First-principles data

Formula & Symmetry & Functional & Result \\
\hline
FeGaO$_{6}$Te & Cmmm, #65 & r2SCAN+U & density ρ 6.08 g/cm^3; energy above the convex hull of competing phases 6 meV per atom \\
Fe$_{2}$OsV & F$\bar{4}$3m, #216 & DFT-r2SCAN & volume 12.8 A^3/atom \\